Computed values

1. Pd diffusion along the coincidence interface of Rh(111) with Ti-terminated TiN(111), matched at 16:13 surface cells, rotated by 13.9°, TiN strained by -0.4% and -0.4%: DFT-r2SCAN (remark: this method missed its lab check; an idealized interface; metastable, as the host can rebuild around the defect) excess energy of the Pd_Rh–V_Rh defect complex over the most favorable Pd state there 1.35 eV